With r2SCAN, we obtain for monoclinic VAuGa (#11) a quadrupole coupling size (Au) of 248 MHz and a highest NQR line (Au) of 126 MHz.